Calculated properties

YSc3In2N6 (#47) by DFT-PBEsol (remark: doubtful) => mean electronic dielectric constant ε_∞ 10.68, direction-averaged n(0) 3.268